First-principles data

Zr₄Ag (No. 87), (110)-oriented surface, 15.1 Å thick layer by GGA-PBEsol => average DOS within approximately ±0.2 eV of the Fermi level 1.294 states/eV per atom
HfTi3Cr3N7 (R3m) by GGA-PBEsol => E_f -1.29 eV per atom
rock-salt InP (No. 225), N-on-P substitution, 1 of 16 replaced by HSE (remark: doubtful) => substitutional energy 1.27 eV
In3Al5P8 (R3m), neutral P vacancy (site 3 of 8), 48-atom cell by r²SCAN (remark: doubtful) => net spin magnetic moment per cell 1 μ_B
cubic CsFeF₃ by r2SCAN+rVV10 => spin polarization P close to the Fermi level -100 %, largest single-site spin moment (m_max) 3.636 μ_B
Zr6RuBi2 (P31m), Nb substituting for Zr (14-fold site), 1 in 18 by r²SCAN => substitutional energy 0.58 eV
BaInAgSSe₂ (No. 63) by MS0 => mh* (harmonic average over directions) 0.911 m0
ZrTi₃NbN₅ (No. 160), neutral Nb antisite on the Zr site, 40-atom simulation cell by r²SCAN (remark: doubtful: the cells may differ in a second way, such as a distortion that only some of them made, so their differences needn't come from the stated change) => average DOS within approximately ±0.4 eV of the Fermi level 0.396 states/eV per atom